Task: estimate the DFT (PBE) result for MgZn2O3 in P3m1 (at a pressure of 16 GPa).
Answer: volume 11.2 Å³/atom